Simulation summary

[HSE06 + SOC] ZnS0.0625Te0.9375/Zn0.75Mg0.25Te heterojunction, pseudomorphic on GaSb(001): CBO (Zn0.75Mg0.25Te − ZnS0.0625Te0.9375) = 0.110 eV, VBO (ZnS0.0625Te0.9375 − Zn0.75Mg0.25Te) = 0.167 eV, calculated band gap Eg of ZnS0.0625Te0.9375 = 1.864 eV, calculated band gap Eg of Zn0.75Mg0.25Te = 2.140 eV
[HSE06 + SOC] Zn0.25Cd0.75S/Zn0.25Cd0.375Mg0.375S heterojunction, pseudomorphic on Zn0.25Cd0.75S(001): CBO (Zn0.25Cd0.375Mg0.375S − Zn0.25Cd0.75S) = 0.499 eV, VBO (Zn0.25Cd0.75S − Zn0.25Cd0.375Mg0.375S) = 0.211 eV, calculated band gap Eg of Zn0.25Cd0.75S = 2.310 eV, calculated band gap Eg of Zn0.25Cd0.375Mg0.375S = 3.020 eV
[HSE06 + SOC] gallium arsenide/Zn0.3125Mg0.6875S heterojunction, pseudomorphic on GaAs(110) (remark: this method failed a lab check: barrier for electrons): CBO (Zn0.3125Mg0.6875S − GaAs) = 0.312 eV
[HSE06 + SOC] gallium arsenide/Al0.75Ga0.25As0.6875P0.3125 heterojunction, pseudomorphic on GaAs(001): CBO (Al0.75Ga0.25As0.6875P0.3125 − GaAs) = 0.074 eV, VBO (GaAs − Al0.75Ga0.25As0.6875P0.3125) = 0.531 eV, calculated band gap Eg of GaAs = 1.304 eV, calculated band gap Eg of Al0.75Ga0.25As0.6875P0.3125 = 1.909 eV
[HSE06 + SOC] CdS0.25Te0.75/Hg0.3125Cd0.6875S0.5Te0.5 heterojunction, pseudomorphic on Zn0.4375Mg0.5625Te(110): CBO (Hg0.3125Cd0.6875S0.5Te0.5 − CdS0.25Te0.75) = -0.519 eV, VBO (CdS0.25Te0.75 − Hg0.3125Cd0.6875S0.5Te0.5) = 0.109 eV, calculated band gap Eg of CdS0.25Te0.75 = 1.143 eV, calculated band gap Eg of Hg0.3125Cd0.6875S0.5Te0.5 = 0.733 eV
[HSE06 + SOC] CdS0.75Se0.25/InAs0.0625P0.9375 on InP(110) (remark: this method failed a lab check: barrier for electrons): CBO (InAs0.0625P0.9375 − CdS0.75Se0.25) = 0.207 eV
[HSE06 + SOC] Al0.875Ga0.125P/gallium arsenide heterojunction, pseudomorphic on GaAs(001): CBO (GaAs − Al0.875Ga0.125P) = 0.268 eV, VBO (Al0.875Ga0.125P − GaAs) = -0.824 eV, calculated band gap Eg of Al0.875Ga0.125P = 1.860 eV, calculated band gap Eg of GaAs = 1.304 eV
[HSE06 + SOC] MgS0.1875Te0.8125/Cd0.5625Mg0.4375Te heterojunction, pseudomorphic on CdTe(001): CBO (Cd0.5625Mg0.4375Te − MgS0.1875Te0.8125) = -0.429 eV, VBO (MgS0.1875Te0.8125 − Cd0.5625Mg0.4375Te) = -0.307 eV, calculated band gap Eg of MgS0.1875Te0.8125 = 2.677 eV, calculated band gap Eg of Cd0.5625Mg0.4375Te = 1.941 eV
[HSE06 + SOC] ZnSe0.3125Te0.6875/indium phosphide heterojunction, pseudomorphic on InP(110) (remark: this method failed a lab check: barrier for electrons): CBO (InP − ZnSe0.3125Te0.6875) = -0.755 eV
[HSE06 + SOC] Cd0.625Mg0.375Te/CdS0.3125Te0.6875 on CdTe(001): CBO (CdS0.3125Te0.6875 − Cd0.625Mg0.375Te) = -0.621 eV, VBO (Cd0.625Mg0.375Te − CdS0.3125Te0.6875) = -0.161 eV, calculated band gap Eg of Cd0.625Mg0.375Te = 1.831 eV, calculated band gap Eg of CdS0.3125Te0.6875 = 1.050 eV
[HSE06 + SOC] Si0.53125Ge0.46875/Si0.375Ge0.625 heterojunction, pseudomorphic on Si(001): CBO (Si0.375Ge0.625 − Si0.53125Ge0.46875) = 0.062 eV, VBO (Si0.53125Ge0.46875 − Si0.375Ge0.625) = -0.169 eV, calculated band gap Eg of Si0.53125Ge0.46875 = 0.799 eV, calculated band gap Eg of Si0.375Ge0.625 = 0.693 eV
[HSE06 + SOC] Si0.75Ge0.25/Si0.8125Ge0.125Sn0.0625 heterojunction, pseudomorphic on Si(001): CBO (Si0.8125Ge0.125Sn0.0625 − Si0.75Ge0.25) = -0.063 eV, VBO (Si0.75Ge0.25 − Si0.8125Ge0.125Sn0.0625) = -0.115 eV, calculated band gap Eg of Si0.75Ge0.25 = 0.935 eV, calculated band gap Eg of Si0.8125Ge0.125Sn0.0625 = 0.757 eV